At the r²SCAN level, Ti9Al3C2N in P-3m1 shows an average DOS within approximately ±0.4 eV of the Fermi level of 0.769 states/eV per atom.
According to GGA-PBEsol, the Pd-Au-Al compound PdAuAl2 in C2/m has an average DOS within approximately ±0.4 eV of the Fermi level of 0.327 states/eV per atom and an energy per atom referenced to the P-3m1 structure of -98.63 meV atom⁻¹.